Calculated properties

DFT-LDA run on rhombohedral tetraaluminium tricarbide (R-3m), lattice fixed to that of Ga4C3 finished: calculated direct band gap = 1.893 eV
GGA-PBE run on cubic wolfram (Im-3m) finished: elastic stiffness constant C44 = 143.6 GPa, Hill-averaged Poisson ratio = 0.290, speed of sound (longitudinal, polycrystalline) = 5.153 km s⁻¹, transverse elastic wave velocity in the polycrystal = 2.801 km s⁻¹, Debye temperature from elastic wave velocities = 368.2 K [experiment: C44 152 GPa (cubic, single crystal), Poisson's ratio 0.28 (bcc), longitudinal speed of sound 5.41 km/s (bulk (plate) velocity, drawn), transverse speed of sound 2890 m/s (298 K, annealed), Debye temperature 310 K (bcc, 298 K)]
GGA-PBEsol run on K3AgO2 (Pn-3m), at 4 GPa (remark: doubtful: the gap is so narrow that the bands may be crossed or inverted) finished: calculated band-gap energy = 0.11 eV
PBE+D3(BJ) run on tetragonal Ga2InAs3 (I-4m2), (001) plane strained biaxially by +1.2% finished: lowest zone-center optical phonon frequency (negative if imaginary) = 54.48 cm⁻¹
GGA-PBEsol run on monoclinic Ge2Si3 (C2/m), (001) in-plane biaxial strain of +2%, no out-of-plane cell relaxation finished: conduction-band effective mass = 0.25 m_0
SevenNet-0 (machine-learned potential) run on Pd2NiPtGe4 (Pm) finished: lowest zone-center optical phonon frequency (negative if imaginary) = 53.46 cm⁻¹
GGA-PBEsol run on Pd (Im-3m) finished: density of electronic states g(E) within roughly 0.2 eV on either side of the Fermi level = 1.255 states/eV per atom, ⟨vF⟩ = 4.883 10⁵ m/s, ΔE vs. FCC = 56.15 meV atom⁻¹
DFT-LDA run on elpasolite dicesium sodium yttrium hexachloride finished: calculated band-gap energy = 4.93 eV
GGA-PBE run on tetragonal InZnScC2 (P-4m2) finished: lowest zone-center optical phonon frequency (negative if imaginary) = 42.47 cm⁻¹
GGA-PBEsol run on monoclinic VTiSiGe (Pm), (010) plane strained biaxially by +0.8% finished: cell volume per atom = 14.2 Å^3/atom
DFT-LDA run on hexagonal Y2MgS4 (P-6m2) finished: conduction-band effective mass = 0.72 m_0
GGA-PBEsol run on hexagonal La3BaAs3S (P-6m2) finished: harmonic mean of the directional hole effective masses = 0.354 m_0
rev-vdW-DF2 run on trigonal TaHfSe4 (P-3m1), [11-20]–[0001] shear strain: +2.4% finished: calculated band-gap energy = 0.00 eV
GW (G0W0 from PBE) run on tetragonal perovskite lead(II) titanate, (110) plane strained biaxially by +0.8% finished: calculated band-gap energy = 3.58 eV
SevenNet-l3i5 (machine-learned potential) run on monoclinic Ni3CoGe2Si2 (Pm), (001) plane strained biaxially by +1% finished: cell volume per atom = 12.8 Å^3/atom
GGA-PBE run on MnRuCo2Pt2Ni2 (P4/mmm), -3.6% biaxial strain in the (001) plane finished: magnetization M = 1.05 μB per atom